Calculated properties

Q: What does RPBE//rev-vdW-DF2 give for Al(CH3)2I adsorbed on Mo(321) (remark: the same calculation in rev-vdW-DF2 missed its lab check on binding energies; some starts fell apart, so it may be short-lived)?
A: The ΔG of adsorption at 200 °C and a pressure of 10 Pa, harmonic adsorbate model is -0.29 eV, the ΔG of adsorption at 300 °C and a pressure of 10 Pa, harmonic adsorbate model is 0.01 eV and the ΔG of adsorption at 400 °C and a pressure of 10 Pa, harmonic adsorbate model is 0.31 eV.

Q: What does r2SCAN give for cleavage fracture along a (0001) sheet of N_i defects in Ru (elemental ruthenium) in P6₃/mmc, hexagonal (nitrogen sheet concentration 3.95/nm², equivalent to 1 in every 4 primitive planar cells, neutral supercell, split at an interlayer distance of 2.13 Å) (remark: not checked against measurements)?
A: The change in rigid work of separation per N atom relative to the pure crystal is -1.93 eV, the peak tensile stress in unrelaxed cleavage is 36.7 GPa and the relative change in maximum cleavage stress compared with the pristine crystal is -7.3 %.

Task: estimate the r²SCAN+rVV10 result for wurtzite AlN with 8.33% Ca and 8.33% Ge on the cation sublattice (0 GPa, one Al₄₀Ca₄Ge₄N₄₈ quasirandom supercell, spatially uniform +P to −P switching through P6_3/mmc).
Answer: mean distance moved by the anions relative to the cations 1.201 angstrom and effective charge of an anion over its travel -2.99 e

Task: estimate the HSE06 result for a pair made of H in an interstitial position and a N substitutional on O in α-quartz silicon(IV) oxide (charge -1, spin 1/2, about C1 symmetry, nucleus: O with 2 Si at 1.59 to 1.66 Å, 2.58 Å from the atom with the most spin) (remark: this charge is never the stable one).
Answer: isotropic hyperfine parameter a for ¹⁷O -145 MHz, oxygen-17 anisotropic hyperfine constant b, defined by A∥ = a + 2b -5.54 MHz, eQV_zz/h at the ¹⁷O nucleus -5.58 MHz, ηQ 0.27, N↑ − N↓ in the atom's Voronoi cell 0.056 electrons and Ns↑ − Ns↓ in the atom's PAW sphere 0.015 electrons